First-principles data

formula  symmetry  system  functional  remark  result
Ca₂PdIrIn  Pmmm  (1,1) superlattice  DFT-r2SCAN  -  volume per atom 22.6 A^3/atom
Eu2Li2Te2HF  P-4m2  1 + 1 superlattice  DFT-HSE06  -  magnetic moment per atom 1.75 μ_B/atom
SrCeN₂  R3̄m  -  DFT (LDA)  doubtful: it includes the strain energy of another functional's geometry  E_form -1.46 eV atom⁻¹
RuSi₂  P4/mmm  -  DFT-PBEsol  -  D(E) averaged from about 0.4 eV below to about 0.4 eV above E_F 0.295 states/eV per atom
TaV5  P-3m1  -  revTPSS  -  D(E) averaged from about 0.4 eV below to about 0.4 eV above E_F 1.588 states/eV per atom
CdHgO2  Pmma  1 + 1 superlattice  DFT-PBEsol  -  D(E) averaged from about 0.4 eV below to about 0.4 eV above E_F 0.180 states/eV per atom
YSeS  Pmmn  (2,2) superlattice  DFT-PBEsol  -  E_form -1.67 eV atom⁻¹
Rh₂PtTi₂Al₂  P2₁/m  (2,2) superlattice  DFT-HSE06  -  theoretical bandgap energy 0.34 eV